{"compound": "Ca2Ni3RhSn4", "space_group": "P-4m2", "method": "r2SCAN", "per-atom electron population of the occupied Sn(5p) states": 3.1, "barycentre of the filled part of the Sn 5p band referenced to the Fermi energy [eV]": -3.05}